Computed values

With r2SCAN, we obtain for Sr replacing Ti in MoSi2-type PdTi2 (1 in 18) a DOS within ~0.4 eV of EF of 0.791 states/eV per atom.
With r2SCAN, we obtain for a neutral Sn-on-Sb antisite defect in tetragonal La4Sb2Sn (I-42d) (28-atom cell) a DOS within ~0.4 eV of EF of 0.841 states/eV per atom.
With r2SCAN, we obtain for a neutral O vacancy defect in trigonal Hf6O (P-31m) (28-atom cell) a DOS within ~0.4 eV of EF of 0.621 states/eV per atom.
Calculations on Tl replacing Ga (site 1 of 3) in orthorhombic AgBa2Ga4Ge3 (C222) (1 in 12) with PBEsol yield a DOS within ~0.4 eV of EF of 0.363 states/eV per atom.
With r2SCAN, we obtain for neutral interstitial W in trigonal NbSe5Te3W3 (P3m1) (36-atom cell) a DOS within ~0.4 eV of EF of 0.161 states/eV per atom.
Calculations on hcp Rh (P63/mmc) with r2SCAN yield a DOS within ~0.4 eV of EF of 1.618 states/eV per atom.
With vdW-DF2, we obtain for monoclinic Cu2SnTe3 (Cm) a DOS within ~0.4 eV of EF of 0.245 states/eV per atom.
With HISS, we obtain for neutral H in an interstitial position in hexagonal BP2Ti6 (P-62m) (27-atom cell) a DOS within ~0.4 eV of EF of 0.232 states/eV per atom.
Calculations on a neutral Mg vacancy defect (site 4 of 4) in tetragonal In2Mg9Sn (P4/mmm) (24-atom cell) with PBEsol yield a DOS within ~0.4 eV of EF of 0.416 states/eV per atom.
With HSE06, we obtain for Sb replacing Bi in tetragonal BBi2Sc4 (I4/mmm) (1 in 10) a DOS within ~0.4 eV of EF of 0.499 states/eV per atom.
With r2SCAN, we obtain for IrCuO3 (C2/m) a DOS within ~0.4 eV of EF of 0.628 states/eV per atom.
With GFN1-xTB (tight binding), we obtain for B replacing C in monoclinic CGe3Si (C2/m) (1 in 6) a DOS within ~0.4 eV of EF of 0.148 states/eV per atom.
Calculations on neutral He in an interstitial position in tetragonal Ba2Ga3Pt4Sn (P-4m2) (30-atom cell) with PBEsol yield a DOS within ~0.4 eV of EF of 0.475 states/eV per atom.
Calculations on tetragonal Au4TiZn3 (P4/mmm) with r2SCAN+SOC yield a DOS within ~0.4 eV of EF of 0.456 states/eV per atom.
Calculations on a neutral Ta-on-W antisite defect (site 2 of 2) in orthorhombic N6TaTi2W3 (Pmm2) (24-atom cell) with PBEsol yield a DOS within ~0.4 eV of EF of 0.129 states/eV per atom.
With HSE06, we obtain for Sn replacing In in tetragonal HfIn2 (P4/mmm) (1 in 16) a DOS within ~0.4 eV of EF of 0.553 states/eV per atom.
Calculations on a neutral Au-on-Ag antisite defect in orthorhombic Ag2Au3In (Pmmn) (24-atom cell) with rMS-RPBEl yield a DOS within ~0.4 eV of EF of 0.268 states/eV per atom.
With HSE06, we obtain for Ag substituting for Pt in PtPd4InGe (P4/mmm) (1 in 4) a DOS within ~0.4 eV of EF of 0.209 states/eV per atom.
With PBEsol, we obtain for a neutral Sc vacancy defect (3-fold site) in hexagonal BiP2Sc3 (P63/mmc) (36-atom cell) a DOS within ~0.4 eV of EF of 0.343 states/eV per atom.
Calculations on a neutral Hf-on-Ru antisite defect (next to 6 Hf, 6 Ru and 2 Ta) in orthorhombic Hf5Ru6Ta (Immm) (24-atom cell) with PBEsol yield a DOS within ~0.4 eV of EF of 0.462 states/eV per atom.
With r2SCAN, we obtain for Zr replacing W (site 3 of 3) in monoclinic AlTa6W5 (C2/m) (1 in 10) a DOS within ~0.4 eV of EF of 0.711 states/eV per atom.
With PBEsol, we obtain for monoclinic AgAlBaGa2 (C2) a DOS within ~0.4 eV of EF of 0.419 states/eV per atom.
With LDA, we obtain for neutral N in an interstitial position in tetragonal Ge5La8Rh (I-4) (28-atom cell) a DOS within ~0.4 eV of EF of 0.610 states/eV per atom.
With LDA, we obtain for a neutral Ti vacancy defect (site 1 of 2) in trigonal ordered TiMoS0.5Se3.5 (P3m1) (36-atom cell) (remark: doubtful: the cells may differ in a second way, such as a distortion that only some of them made, so their differences needn't come from the stated change) a DOS within ~0.4 eV of EF of 0.340 states/eV per atom.